Mo(PhMe)2 adsorbed on Mo(110) precovered with 9.1 O per nm², 1.75 nm² surface supercell; optB88-vdW//rev-vdW-DF2 (remark: the same calculation in rev-vdW-DF2 missed its lab check on clean surfaces; includes a transfer of charge that depends on the cell, and is probably overstated; it binds differently on the clean surface); change in adsorption energy relative to the clean surface (positive = weaker binding) 0.04 eV
CHOH adsorbed on the (111) face of iridium with an existing adlayer of 1.9 EtCp/nm², 1.61 nm² surface supercell; optB88-vdW//rev-vdW-DF2 (remark: the same calculation in rev-vdW-DF2 missed its lab check on clean surfaces; the clean surface's cell may differ in width); change in adsorption energy relative to the clean surface (positive = weaker binding) 0.16 eV